- low-quartz SiO2 (0001) surface capped with F at 9.7 atoms per nm², etch step (*O)2SiF2 + HCl(g) → (*O)SiClF2 + *OH (HCl breaking the Si-O back bond), 1.44 nm² supercell: transition-state theory on HSE06-D3(BJ)//r2SCAN+rVV10 (remark: r2SCAN+rVV10 missed its lab check on barriers) log10(r/s⁻¹) for barrier crossing per vacant site from the gas at 1 Torr and 25 °C -20.3, log10(r/s⁻¹) for barrier crossing per vacant site from the gas at 1 Torr and 250 °C -10.6, log10(r/s⁻¹) for barrier crossing per vacant site from the gas at 1 Torr and 600 °C -5.4, log₁₀ of the surface reaction rate constant k (s⁻¹) from the adsorbed state at 25 °C -14.3, log₁₀ of the surface reaction rate constant k (s⁻¹) from the adsorbed state at 250 °C -3.6
- the reaction CCC* → C2* + C* on Si-terminated CoSi2(111): harmonic transition-state theory on optB88-vdW//rev-vdW-DF2 (remark: the same calculation in rev-vdW-DF2 missed its lab check on barriers; the surface itself rearranges) log10 k_f(200 °C) in s⁻¹ 4.6, log10 k_f(300 °C) in s⁻¹ 6.1, log10 k_f(400 °C) in s⁻¹ 7.2, log10 k_b (s⁻¹ per site, unit coverages) at 300 °C 9.4